NiTiPt [Imma, orthorhombic], under an applied pressure of 4.5 GPa by r2SCAN => density of states within about 0.2 eV of the Fermi level 0.480 states/eV per atom
NbCo4Pt [F-43m, cubic], (001) biaxial strain, ε = +3% by PBEsol => density of states within about 0.2 eV of the Fermi level 1.620 states/eV per atom, spin polarisation near the Fermi level -68.36 %, largest spin moment on one atom 1.318 μB, orbital moment of the most magnetic element 0.061 μB, energy relative to the unstrained cell 22.29 meV/atom, mean in-plane stress, positive in tension 9.810 GPa